{"formula": "SnZnCrSe₄", "sg": "Imma, orthorhombic", "case": "substitutional gallium on the tin site, 1 out of 4", "xc": "r²SCAN", "mean density of states in a window of roughly ±0.4 eV centred on EF [states/eV per atom]": 0.267, "spin polarisation near the Fermi level [%]": 36.85, "net spin magnetization integrated over the cell [μB]": 11.56, "largest atomic spin magnetic moment [μB]": 3.112}
{"formula": "Ba2MgF6", "sg": "P-3m1", "case": "(10-10) surface, 5.0 Å film", "xc": "HSE12+SOC", "remark": "doubtful: it includes the strain energy of another functional's geometry", "E_surf [J/m^2]": 0.67}
{"formula": "V2CuGa", "sg": "P21/m", "case": "(001) surface, 8.3 Å film", "xc": "r²SCAN", "mean density of states in a window of roughly ±0.2 eV centred on EF [states/eV per atom]": 0.797}
{"formula": "GeSi4C2", "sg": "Cm", "case": "neutral Ge interstitial, 42-atom cell, from the pure elements", "xc": "rMS-RPBEl", "remark": "doubtful: it includes the strain energy of another functional's geometry", "formation energy E_f [eV]": 2.34}
{"formula": "Cd₄ZnTe₅", "sg": "I-4m2, tetragonal", "case": "neutral antisite zinc on the cadmium sublattice (site 1 of 2), 30-atom supercell, referenced to the pure elements", "xc": "r²SCAN", "formation energy E_f [eV]": 0.04}
{"formula": "NbSnPb", "sg": "Cc, monoclinic", "xc": "LAK", "mean density of states in a window of roughly ±0.4 eV centred on EF [states/eV per atom]": 0.493}
{"formula": "MoCoNi₂", "sg": "I4/mmm, tetragonal", "xc": "PET-OMat-S (machine-learned potential)", "E_form [eV atom⁻¹]": -0.05}
{"formula": "Hf₃Pd₅(110) surface", "sg": "P4/mmm, tetragonal", "case": "4.8 Å slab", "xc": "HSE", "WF [eV]": 4.11}
{"formula": "FeCo₆Ni₅", "sg": "Immm, orthorhombic", "xc": "GGA-PBEsol", "bulk elastic modulus [GPa]": 232}
{"formula": "Ti₁₃Ni₂", "sg": "P-1, triclinic", "xc": "GGA-PBEsol", "mean density of states in a window of roughly ±0.4 eV centred on EF [states/eV per atom]": 1.315, "Hill-averaged shear modulus GH [GPa]": 38.80, "Hill-averaged Young's modulus [GPa]": 105.5, "ν (Hill average)": 0.359, "vL (polycrystal) [km s⁻¹]": 5.813, "polycrystalline transverse sound velocity [km s⁻¹]": 2.724}
{"formula": "Ni3Si", "sg": "Pm-3m", "case": "(311) surface, 6.3 Å film", "xc": "r²SCAN", "theoretical band-gap energy [eV]": 0.00, "measured": "bulk Ni3Si (Pm-3m): band gap = 0 eV (metallic, no gap)"}
{"formula": "Rb₂PdHg₂Cl₈", "sg": "C2/m, monoclinic", "case": "substitutional fluorine on the chlorine site (1-fold site), 1 out of 16", "xc": "SG4", "remark": "doubtful: it includes the strain energy of another functional's geometry", "energy of substitution [eV]": -1.09}
{"formula": "IrO2", "sg": "P42/mnm", "case": "(100) surface, 11.2 Å film", "xc": "r²SCAN", "remark": "doubtful: it includes the strain energy of another functional's geometry", "E_surf [J/m^2]": 2.35}
{"formula": "Ga₃Al₂B₃P₈", "sg": "P222, orthorhombic", "case": "neutral interstitial oxygen atom, 32-atom supercell, referenced to the pure elements", "xc": "GGA-PBEsol", "formation energy E_f [eV]": -2.11}
{"formula": "TiMoSi(10-10) surface", "sg": "P-62m, hexagonal", "case": "17.8 Å slab", "xc": "HSE12s", "remark": "doubtful: it includes the strain energy of another functional's geometry", "E_surf [J/m^2]": 2.60}
{"formula": "Mg₃S₂Se", "sg": "Cm, monoclinic", "xc": "GGA-PBEsol", "orientationally averaged effective hole mass (harmonic average) [m_0]": 0.637}